C8H10N4NiO6S2 (space group P-1) was studied in r²SCAN+rVV10 shifted to the HSE06 gap, where its long-wavelength index of refraction equals 1.86, its electronic contribution to the dielectric constant equals 3.46, its index of refraction at 589 nm equals 1.91, its Δn (long-wavelength limit) equals 0.446, its optical anisotropy Δn (589 nm) equals 0.501 and its Abbe number V_d equals 22.
Within r²SCAN+rVV10 shifted to the HSE06 gap, AuRbS3Zr (space group P21/m) is found to have an index of refraction along b at a wavelength of 589 nm of 2.65, a real part of the refractive index at 589 nm with the electric field 42° off the a axis of 2.81 and a principal refractive index at 589 nm (axis inclined 21° to c) of 2.90.
Within DFT-r2SCAN, V6CuAl5 (space group Immm) is found to have a minimum copper–aluminum bond distance d_min of 2.54 Å, a minimum vanadium–aluminum bond distance d_min of 2.65 Å and a d_NN(V–V) of 2.65 Å.
BaSrCuGeSi2 (space group Fmmm) was studied in DFT-r2SCAN, where its density of states at the Fermi level equals 0.15 per eV per atom.
GaRh2Y4 (space group R-3m) was studied in DFT-r2SCAN, where its 4p-projected electron count per Ga site in the occupied bands equals 2.4 and its occupied Ga 4p band centre relative to E_F equals -2.01 eV.
Zn2SiSe4 (space group I-42m) was studied in r²SCAN+SOC, where its valence-band spin splitting equals 5 meV, its valence-band spin-splitting coefficient α equals 0.15 eV Å and its spin splitting of the conduction band equals 0.00 meV.
Au2Ga2ScZr (space group P-6m2) was studied in DFT-r2SCAN, where its minimum gold–gallium bond distance d_min equals 2.56 Å, its minimum zirconium–gallium bond distance d_min equals 2.89 Å and its minimum scandium–gold bond distance d_min equals 2.93 Å.
Within DFT-r2SCAN, Ag10CaIn2 (space group Fmmm) is found to have a reflectivity for light of wavelength 450 nm of 75 %, a reflectivity for light of wavelength 550 nm of 81 %, a reflectivity for light of wavelength 633 nm of 83 % and a reflectivity for light of wavelength 650 nm of 83 %.
Cr5Ge3 (space group I4/mcm) was studied in DFT-r2SCAN, where its 3d-projected electron count per Cr site in the occupied bands equals 5.0, its occupied Cr 3d band centre relative to E_F equals -2.38 eV, its 4s-projected electron count per Ge site in the occupied bands equals 1.4, its occupied Ge 4s band centre relative to E_F equals -9.45 eV, its 4p-projected electron count per Ge site in the occupied bands equals 3.1 and its occupied Ge 4p band centre relative to E_F equals -3.88 eV.
Within DFT-r2SCAN, AsRh2Sn (space group P21/m) is found to have a density of states at the Fermi level of 0.18 per eV per atom.
Within DFT-r2SCAN, Cu2FeZn (space group P4mm) is found to have a mean Bader charge on iron atoms of 0.19 e, a mean Bader charge on copper atoms of -0.11 e and a mean Bader charge on zinc atoms of 0.02 e.
Within DFT-r2SCAN, CrMnPt14 (space group P4/mmm) is found to have an electronic density of states N(E_F) with SO coupling of 1.16 per eV per atom and a cohesive energy E_c including the spin-orbit interaction of 5.13 eV atom⁻¹.
LaCu4Zn8 (space group I4/mmm) was studied in DFT-r2SCAN, where its 3d-projected electron count per Zn site in the occupied bands equals 10 and its occupied Zn 3d band centre relative to E_F equals -7.49 eV.
Within DFT-HSE06, Hg2K3O6Sb (space group C2/m) is found to have a calculated band gap of 2.74 eV.
Within DFT-r2SCAN, Mn3Pt7 (space group C2/m) is found to have a mean Bader charge on manganese atoms of 1.07 e and a mean Bader charge on platinum atoms of -0.46 e.
CuIn3Pd2Sc3 (space group P-62m) was studied in DFT-r2SCAN, where its density of states at the Fermi level equals 0.47 per eV per atom.
Ca4N8PuZr3 (space group R-3m) was studied in DFT-r2SCAN, where its modulus of the Pu atomic spin moment with SO coupling equals 3.36 μ_B and its net spin moment with SOC equals 3.83 μB per formula unit.
Within DFT-r2SCAN, Cu3SiSe2S2 (space group C2) is found to have a stiffness coefficient c11 of 128 GPa, a stiffness coefficient c12 of 70.6 GPa, a stiffness coefficient c13 of 54.8 GPa, a stiffness coefficient c22 of 103 GPa, a stiffness coefficient c23 of 69.6 GPa and a stiffness coefficient c33 of 118 GPa.
C13H10BrN5O8 (space group P1) was studied in r²SCAN+SOC, where its valence-band spin splitting equals 0.00 meV and its spin splitting of the conduction band equals 0.00 meV.
Hf4GeN2 (space group Cmcm) was studied in DFT-r2SCAN, where its cell volume per atom equals 14.9 Å^3/atom.
Within r²SCAN+rVV10, Np2Rb2Se5 (space group Cmce) is found to have a minimum neptunium–selenium bond distance d_min of 2.85 Å and a minimum rubidium–selenium bond distance d_min of 3.39 Å.
Within DFT-r2SCAN, LaO6RhSr2 (space group P21/c) is found to have a Sr 4d contribution to N(E_F) in states per eV per Sr atom of 0.046, a La 5d contribution to N(E_F) in states per eV per La atom of 0.089, a La 4f contribution to N(E_F) in states per eV per La atom of 0.036, a Rh 4d contribution to N(E_F) in states per eV per Rh atom of 1.77 and an O 2p contribution to N(E_F) in states per eV per O atom of 0.22.
Within r²SCAN+rVV10 shifted to the HSE06 gap, Nb2S11Tl4 (space group P-1) is found to have a real part of the refractive index at 589 nm with the electric field 43° off the a axis of 3.19, a principal refractive index at 589 nm (axis inclined 49° to c) of 3.33 and a refractive index n for 589 nm light polarised in a different direction, also at 49° to [001] of 3.53.
Within DFT-r2SCAN, Pt2Rh2Zn (space group C2/m) is found to have a volume-normalized absorption cross section of a small nanosphere in water (400–700 nm) of 9.5 μm²/μm³ and a volume-normalized absorption cross section of a small nanosphere in water (700–1350 nm) of 2.1 μm²/μm³.